Computed values

amorphous InGaZnO4 with a low mass density of 5.53 g cm⁻³, In atom (bonded to 5 O; 2.80 Å from the defect) at interstitial H (charge -1; as a hydroxyl; nearest metals In at 2.5 Å, Ga at 2.6 Å, In at 2.8 Å, In at 2.8 Å and Zn at 2.9 Å) | r2SCAN (remark: such values missed their lab check, which had only other elements; a learned potential made the glass; it may ionize in a larger cell; metals trap two of the electrons, and in HSE06 such forms are almost never as stable as charge +1) | quadrupole coupling C_Q of ¹¹⁵In: 163 MHz | field-gradient asymmetry η: 0.81